First-principles data

Q: What does r2SCAN give for the (011) surface of WMo2Ni3Pd3 (Ama2) (no spin)?
A: The γ_surf is 2.6 J m⁻².

Q: What does r2SCAN+rVV10 give for cubic perovskite BaGeO3 (221)?
A: The γ_surf is 1.3 J m⁻².

Task: estimate the r2SCAN result for Sn3Cu3Ir4Zr4Sc3Sb4 (310) (C2, No. 5) (remark: may be polar).
Answer: γ_surf 1.8 J m⁻²

Q: What does r2SCAN give for the (100) surface of VMn3Co4 (Im-3m)?
A: The γ_surf is 2.6 J m⁻².

Task: estimate the r2SCAN result for the (001) surface of Sc2HfN3 (I4/mmm).
Answer: γ_surf 1.5 J m⁻²

Q: What does r2SCAN give for Ir3Os5W5Ti3Li3Si8 (011) (Amm2, No. 38)?
A: The γ_surf is 2.4 J m⁻².

Q: What does r2SCAN give for η-Fe2C (111)?
A: The γ_surf is 2.0 J m⁻².

Task: estimate the r2SCAN+rVV10 result for chalcopyrite SnZnAs2 (116) (I-42d, No. 122).
Answer: γ_surf 0.9 J m⁻²

Task: estimate the r2SCAN result for ZrEuSi2O7 (100) (C2, No. 5).
Answer: γ_surf 1.5 J m⁻²

Task: estimate the r2SCAN result for Pt4Si (0001) (R-3m, No. 166).
Answer: γ_surf 1.0 J m⁻²

Q: What does r2SCAN give for Pd6FeLa2 (111) (Fm-3m, No. 225)?
A: The γ_surf is 1.2 J m⁻².

Q: What does r2SCAN give for orthorhombic BeSiN2 (210) (Pna2_1, No. 33) (remark: may be polar)?
A: The γ_surf is 2.8 J m⁻².

Q: What does r2SCAN give for AlTaCo2 (110) (Fm-3m, No. 225)?
A: The γ_surf is 2.8 J m⁻².

Task: estimate the r2SCAN result for the (001) surface of tetragonal WSi2 (I4/mmm).
Answer: γ_surf 2.7 J m⁻²

Q: What does r2SCAN give for ZnHf (11-20) (R-3m, No. 166)?
A: The γ_surf is 1.9 J m⁻².

Q: What does r2SCAN give for TaBi3O7 (011) (C222_1, No. 20)?
A: The γ_surf is 0.6 J m⁻².

Task: estimate the r2SCAN+rVV10 result for TaAu3Te4 (100) (P-43m, No. 215) (remark: may be polar).
Answer: γ_surf 0.5 J m⁻²

Task: estimate the r2SCAN+rVV10 result for CdF2·2H2O (100) (I-4m2, No. 119).
Answer: γ_surf 0.4 J m⁻²

Q: What does r2SCAN give for the (001) surface of Y5TaWO12 (C2) (remark: may be polar)?
A: The γ_surf is 1.4 J m⁻².

Task: estimate the r2SCAN+rVV10 result for PbCs2Se2 (100) (P2_1/c, No. 14).
Answer: γ_surf 0.2 J m⁻²

Task: estimate the r2SCAN result for the (10-1) surface of Zn24Be3S26 (Cm).
Answer: γ_surf 0.6 J m⁻²

Task: estimate the r2SCAN result for the (01-12) surface of PtGaSi (R-3m).
Answer: γ_surf 1.0 J m⁻²

Task: estimate the r2SCAN result for the (01-15) surface of CuMgBe2AlO5 (R3m) (remark: may be polar).
Answer: γ_surf 1.4 J m⁻²

Task: estimate the r2SCAN result for Mo6C5 (10-11) (P6_3/mmc, No. 194).
Answer: γ_surf 3.2 J m⁻²